Task: estimate the DFT (PBEsol) result for a substitutional phosphorus impurity at the nitrogen site (P_{N}) (site 2 of 2) in CN2Nb4 (I-4m2, #119) (1 out of 10).
Answer: density of electronic states g(E) within roughly 0.4 eV on either side of the Fermi level 0.467 states/eV per atom